Simulation summary

MgCd2Te3 (space group P3m1, no. 156), on the lattice of MgZn2Te3 by DFT (PBEsol) → hole conductivity effective mass (directional harmonic mean) 0.273 m0
GeSi3O8 (space group C2/m) by r2SCAN meta-GGA → hole conductivity effective mass (directional harmonic mean) 1.265 m0, polycrystalline shear modulus in the Voigt-Reuss-Hill approximation 203.5 GPa, E_Hill 496.5 GPa, Hill-averaged Poisson ratio 0.220, aggregate compressional wave velocity V_P 10.83 km/s